{"compound": "C2 Nb1 Ti1", "space_group": "R-3m, no. 166", "method": "r2SCAN meta-GGA", "bulk modulus [GPa]": 286}